DFT results

| formula | symmetry | theory | result |
|---|---|---|---|
| Fe-Pt-Ni compound Fe3PtNi2 | Cmmm | SevenNet-0 (machine-learned potential) | lowest optical phonon frequency at Γ (imaginary shown as negative) 96.38 cm⁻¹ |
| ordered InTe0.5Se0.5 | P63mc | PBEsol+D3 | lowest optical phonon frequency at Γ (imaginary shown as negative) 20.44 cm⁻¹ |
| Zn2Sn2GeO8 | C2/m | MACE-MPA-0 (machine-learned potential) | lowest optical phonon frequency at Γ (imaginary shown as negative) 85.33 cm⁻¹ |
| LaYSi | I4/mmm | PET-MAD-S 1.6 (machine-learned potential) | lowest optical phonon frequency at Γ (imaginary shown as negative) 60.51 cm⁻¹ |
| La-Au-Zn compound La2AuZn | P4/mmm | DFT (PBE) | lowest optical phonon frequency at Γ (imaginary shown as negative) 58.42 cm⁻¹ |
| Ta-Ga-Al compound TaGa2Al | I-4m2 | PET-OMat-S (machine-learned potential) | lowest optical phonon frequency at Γ (imaginary shown as negative) 97.71 cm⁻¹ |
| ordered NiGe0.5Si0.5 | Pmn21 | SevenNet-0 (machine-learned potential) | lowest optical phonon frequency at Γ (imaginary shown as negative) 91.53 cm⁻¹ |
| HfWO4 (hafnium tungsten oxide) | P21 | PET-OMAD-S (machine-learned potential) | lowest optical phonon frequency at Γ (imaginary shown as negative) 108.4 cm⁻¹ |
| ordered PtGe0.5Si0.5 | Pmma | PET-MAD-S 1.6 (machine-learned potential) | lowest optical phonon frequency at Γ (imaginary shown as negative) 43.20 cm⁻¹ |
| TiCrC2 (titanium chromium carbide) | R-3m | PET-OMat-S (machine-learned potential) | lowest optical phonon frequency at Γ (imaginary shown as negative) 139.5 cm⁻¹ |
| IrCoSi2 (iridium cobalt silicide) | P21 | PET-OMat-S (machine-learned potential) | lowest optical phonon frequency at Γ (imaginary shown as negative) 87.55 cm⁻¹ |
| Cu2AlN2I | I-4m2 | PET-OMAD-S (machine-learned potential) | lowest optical phonon frequency at Γ (imaginary shown as negative) 103.9 cm⁻¹ |
| ordered LiTa0.5Nb0.5O3 | Amm2 | DFT (PBE) | lowest optical phonon frequency at Γ (imaginary shown as negative) 73.85 cm⁻¹; mean clamped-ion dielectric constant 3.299; polarization-averaged long-wavelength refractive index 1.816 |
| Co-Ni-Cu compound CoNiCu | C2/m | PET-OMat-S (machine-learned potential) | lowest optical phonon frequency at Γ (imaginary shown as negative) 105.9 cm⁻¹ |
| WMoGe2Si2 | C2/m | PET-MAD-S 1.6 (machine-learned potential) | lowest optical phonon frequency at Γ (imaginary shown as negative) 146.3 cm⁻¹ |
| ordered Sc0.5In0.5N | C2/m | DFT-LDA | lowest optical phonon frequency at Γ (imaginary shown as negative) 127.3 cm⁻¹; mean clamped-ion dielectric constant 9.435; polarization-averaged long-wavelength refractive index 3.072 |
| ordered In0.5Ga0.5Se0.5Te0.5 | R3m | PBE+D3(BJ) | lowest optical phonon frequency at Γ (imaginary shown as negative) 40.79 cm⁻¹ |
| ordered Cd0.8Hg0.2Te | I-4 | PET-MAD-S 1.6 (machine-learned potential) | lowest optical phonon frequency at Γ (imaginary shown as negative) 25.48 cm⁻¹ |
| GeSb2SeTe3 | R3m | DFT-LDA | lowest optical phonon frequency at Γ (imaginary shown as negative) 40.10 cm⁻¹ |
| ordered GaAs0.2Sb0.8 | Imm2 | DFT (PBE) | lowest optical phonon frequency at Γ (imaginary shown as negative) 47.77 cm⁻¹ |
| Li4Ag2PbBi | R3m | PET-OMAD-S (machine-learned potential) | lowest optical phonon frequency at Γ (imaginary shown as negative) 34.43 cm⁻¹ |
| Nb-Co-Pb compound NbCoPb | F-43m | DFT (PBEsol) | lowest optical phonon frequency at Γ (imaginary shown as negative) 182.7 cm⁻¹ |
| Au-Ag compound Au4Ag | R-3m | MACE-MPA-0 (machine-learned potential) | lowest optical phonon frequency at Γ (imaginary shown as negative) 28.32 cm⁻¹ |
| CuNiTe2 | P-3m1 | DFT (PBE) | lowest optical phonon frequency at Γ (imaginary shown as negative) 88.99 cm⁻¹ |
| Fe-Co-Pd compound Fe2CoPd | P4/mmm | EAM (force field) | lowest optical phonon frequency at Γ (imaginary shown as negative) 127.3 cm⁻¹ |
| NiPb3P4 | I-42m | MACE-MPA-0 (machine-learned potential) | lowest optical phonon frequency at Γ (imaginary shown as negative) 41.49 cm⁻¹ |
| PdNiGe | Pmn21 | DFT (PBEsol) | lowest optical phonon frequency at Γ (imaginary shown as negative) 57.77 cm⁻¹ |
| PbCdSeTe | R3m | SevenNet-0 (machine-learned potential) | lowest optical phonon frequency at Γ (imaginary shown as negative) 46.53 cm⁻¹ |
| ordered In0.6Al0.4P | R3m | PET-OMat-S (machine-learned potential) | lowest optical phonon frequency at Γ (imaginary shown as negative) 42.39 cm⁻¹ |
| ordered In0.4Ga0.4Al0.2P | Cm | PET-OMat-S (machine-learned potential) | lowest optical phonon frequency at Γ (imaginary shown as negative) 61.75 cm⁻¹ |
| ordered Sc0.5In0.25Al0.25N | C2/m | DFT (PBE) | lowest optical phonon frequency at Γ (imaginary shown as negative) 145.4 cm⁻¹; mean clamped-ion dielectric constant 8.416 |
| PtPdSi2 (platinum palladium silicide) | Pmn21 | PET-OMat-S (machine-learned potential) | lowest optical phonon frequency at Γ (imaginary shown as negative) 45.33 cm⁻¹ |